Q: What does r2SCAN give for an O atom (bonded to 2 In and 1 Zn; to 2 In, 1 Ga and 1 Zn without the defect; 3.66 Å from the defect) at interstitial H (charge -1; as a hydroxyl; nearest metals Ga at 2.4 Å, In at 2.6 Å, Ga at 2.7 Å, Zn at 2.8 Å and In at 3.3 Å) in amorphous InGaZnO4 (remark: such values missed their lab check; a learned potential made the glass; it may ionize in a larger cell; metals trap two of the electrons, and in HSE06 such forms are almost never as stable as charge +1)?
A: The oxygen-17 quadrupolar coupling C_Q is 4.36 MHz and the electric field gradient asymmetry parameter is 0.55.